{"formula": "SrAg6F8", "sg": "R-3", "case": "uniaxial strain ∥ [1-100]: +3%", "xc": "RS-DDH", "computed smallest direct gap [eV]": 3.451}